Simulation summary

When a neutral Al-on-Ag antisite in CaYAgAl (space group F-43m) (32-atom cell) is calculated with hybrid DFT (HSE06), the density of electronic states g(E) within roughly 0.4 eV on either side of the Fermi level is 0.408 states/eV per atom.
When the Ba-Cu-Sn compound BaCuSn (space group No. 187) is calculated with DFT (PBEsol), the density of electronic states g(E) within roughly 0.4 eV on either side of the Fermi level is 0.747 states/eV per atom.
We ran MN12-SX on a neutral Ni antisite on the Pd site (Ni_Pd) in PdNi2S4 (palladium nickel sulfide) (space group No. 141) (supercell size: 28 atoms) and found that its density of electronic states g(E) within roughly 0.4 eV on either side of the Fermi level is 0.319 states/eV per atom.
We ran r²SCAN+SOC on a neutral Rh antisite on the Ta site (Rh_Ta) in Ta-Rh-Ga compound TaRh2Ga (space group No. 123) (supercell size: 32 atoms) and found that its density of electronic states g(E) within roughly 0.4 eV on either side of the Fermi level is 0.464 states/eV per atom.
When a substitutional Pb impurity at the Sn site (Pb_Sn) (3-fold site) in Y-Co-Sn compound Y3Co2Sn3 (space group No. 2) (site fraction 1/12) is calculated with DFT (r2SCAN), the density of electronic states g(E) within roughly 0.4 eV on either side of the Fermi level is 0.613 states/eV per atom.
We ran DFT (r2SCAN) on neutral interstitial H (H_i) in LaCr4Se8 (lanthanum chromium selenide) (space group No. 166) (supercell size: 26 atoms) and found that its density of electronic states g(E) within roughly 0.4 eV on either side of the Fermi level is 0.222 states/eV per atom, its spin polarisation in the vicinity of the Fermi level is 80.73 %, its cell spin magnetic moment is 23.04 μB and its maximum local spin moment is 3.084 μB.
When Pt4SSe5Te2 (space group No. 1) is calculated with MS-PBEl, the density of electronic states g(E) within roughly 0.4 eV on either side of the Fermi level is 0.277 states/eV per atom.
We ran DFT (LDA) on W substituting for Ti in TiTaCo3Cu (space group R3m) (1 in 4) and found that its density of electronic states g(E) within roughly 0.4 eV on either side of the Fermi level is 1.320 states/eV per atom.
When a substitutional K impurity at the Ba site (K_Ba) (site 2 of 2) in Ba6F2NO3 (space group No. 12) (site fraction 1/18) is calculated with BEEF-vdW, the density of electronic states g(E) within roughly 0.4 eV on either side of the Fermi level is 0.167 states/eV per atom.
We ran DFT (r2SCAN) on Si substituting for Ge in Ca3PdAl3Ge2 (space group P31m) (1 in 6) and found that its density of electronic states g(E) within roughly 0.4 eV on either side of the Fermi level is 0.357 states/eV per atom.
When Mo substituting for Ta in Ta2Pd (space group Fmmm) (1 in 18) is calculated with hybrid DFT (HSE06), the density of electronic states g(E) within roughly 0.4 eV on either side of the Fermi level is 0.602 states/eV per atom.
We ran DFT (r2SCAN) on Ta4Mo2RuCo (space group R-3m) and found that its density of electronic states g(E) within roughly 0.4 eV on either side of the Fermi level is 0.402 states/eV per atom, its spin polarisation in the vicinity of the Fermi level is 26.95 % and its maximum local spin moment is 1.528 μB.
We ran hybrid DFT (HSE06) on O substituting for F in SrAuF4 (space group I4/mcm) (1 in 16) (remark: doubtful: this method may have relaxed the cell to another structure than the given one) and found that its density of electronic states g(E) within roughly 0.4 eV on either side of the Fermi level is 0.121 states/eV per atom.
When a substitutional Mn impurity at the Co site (Mn_Co) in Co-Al compound Co2Al3 (space group No. 139) (site fraction 1/10) is calculated with DFT (r2SCAN), the density of electronic states g(E) within roughly 0.4 eV on either side of the Fermi level is 0.247 states/eV per atom, the spin polarisation in the vicinity of the Fermi level is 35.51 %, the cell spin magnetic moment is 9.415 μB and the maximum local spin moment is 3.252 μB.
When AgCuBiO4 (silver copper bismuth oxide) (space group No. 74) is calculated with DFT (r2SCAN), the density of electronic states g(E) within roughly 0.4 eV on either side of the Fermi level is 0.331 states/eV per atom, the spin polarisation in the vicinity of the Fermi level is 25.53 % and the maximum local spin moment is 0.629 μB.
We ran r²SCAN+SOC on the Zr-Ti-Pt-Pd compound ZrTi3Pt4Pd8 (space group No. 139) (remark: doubtful: the average over energy may be far from the value at the Fermi level itself, and can even change the other way) and found that its density of electronic states g(E) within roughly 0.4 eV on either side of the Fermi level is 0.561 states/eV per atom.